First-principles data

HSE06 ΔSCF on r2SCAN+rVV10 geometries run on amorphous HfO2 with a surface OH density of 6.7 nm⁻², N atom (bonded to 2 C and Hf, and to Hf of the surface) of intact adsorbed Hf(NMe2)4, adsorbate coverage of 0.84 per nm² (remark: not checked against measurements; one small patch, and a learned potential made the glass; at best metastable, as a reacted form is lower; a bond of the surface opens) finished: N 1s binding energy minus that of N bonded to 2 C and one Hf in Hf(NMe2)4 gas = 0.01 eV
HSE06 ΔSCF on r2SCAN+rVV10 geometries run on (101) face of alpha-cristobalite SiO2 carrying 4.9 hydroxyls per square nanometre as single silanols, N atom (in C9H24HfN3O3; bonded to 2 C and Hf; one of 3 alike) of the adsorbed product of the step O-Hf(NEtMe)3* + O3 → O-Hf(NEtMe)2(NMeCHMe-OOOH)* (earlier: Hf(NEtMe)4 binds at O-H and loses NEtMe as HNEtMe), adsorbate coverage of 0.61 per nm² (remark: not checked against measurements; the product may have lower forms) finished: nitrogen 1s core-level shift (CLS) from the N site with 2 C and one Hf as nearest neighbours in an isolated Hf(NEtMe)4 molecule = 0.11 eV
HSE06 ΔSCF on r2SCAN geometries run on wurtzite gallium nitride, nearest-neighbor Ge_Ga–V_N pair, charge 0, atom: N with 3 Ga at 1.93 to 1.96 Å and 1 Ge at 1.98 Å, 2.0 Å from the defect (remark: such values missed their lab check) finished: N 1s XPS chemical shift relative to the defect-free host = -0.16 eV
HSE06 ΔSCF on r2SCAN geometries run on β-silicon nitride, nearest-neighbor Ge_Si–V_Si pair, charge -2, on the N site with 3 Si at 1.73 Å, atom: N with 2 Si at 1.62 to 1.63 Å, 1.9 Å from the defect (remark: such values missed their lab check) finished: N 1s XPS chemical shift vs. the equivalent site in the defect-free crystal = -3.58 eV, N 1s XPS chemical shift vs. the mean of all nitrogen sites in the defect-free crystal = -3.48 eV
PBEsol ΔSCF on r2SCAN+rVV10 geometries run on H/Ru(0001) (1 ML, fcc hollow), N atom (in C6H16N, which has no bond to the surface; bonded to H and 3 C) of reacted NEt3 (turned into C6H16N (with H from the slab, with no bond to the surface)), adsorbate coverage of 0.99 per nm² (remark: not checked against measurements; other products may be lower; the hole is probably overscreened in this small cell; a charge-transfer final state, so the main line may lie higher) finished: core-level N 1s binding-energy shift (relative to N bonded to 3 C in gaseous NEt3, after adding the adsorbate-free surface's work function) = 3.41 eV